In-Hf-Zn-O in the amorphous phase, cation composition In:Hf:Zn = 3:1:2; r2SCAN (remark: a learned potential made the glass; not checked against measurements); percentage of 4-coordinated In 2 %; percentage of 5-coordinated In 37 %; percentage of 6-coordinated In 59 %; percentage of 7-coordinated In 2 %
amorphous indium scandium oxide with In:Sc = 5:1; r2SCAN (remark: a learned potential made the glass; not checked against measurements); percentage of 4-coordinated In 0 %; percentage of 5-coordinated In 36 %; percentage of 6-coordinated In 61 %; percentage of 7-coordinated In 3 %
In-Ga-Zn-O in the amorphous phase, cation composition In:Ga:Zn = 4:1:1; r2SCAN (remark: a learned potential made the glass); percentage of 4-coordinated In 4 %; percentage of 5-coordinated In 40 %; percentage of 6-coordinated In 54 %; percentage of 7-coordinated In 1 %
amorphous In-Ga-Zn oxide (In:Ga:Zn = 4:2:3); r2SCAN (remark: a learned potential made the glass); percentage of 4-coordinated In 6 %; percentage of 5-coordinated In 47 %; percentage of 6-coordinated In 47 %; percentage of 7-coordinated In 1 %